Within PBEsol, PtPd<sub>4</sub>Mg<sub>5</sub> (P4/mmm, tetragonal) is found to have a ΔH<sub>f</sub> of -0.73 eV/atom.
SiGe (P-4m2) was studied in r²SCAN, where its bulk modulus B equals 85 GPa.
Within HSE06, CsCaSbCl6 (P312) (+0.5% biaxial strain in the (0001) plane) is found to have an average volume per atom of 37.4 A^3/atom.
NbNa<sub>2</sub>CsSe<sub>4</sub> (I-42m, tetragonal) was studied in r²SCAN, where its lowest ω<sub>opt</sub>(Γ) (< 0 if imaginary) equals 38.71 1/cm.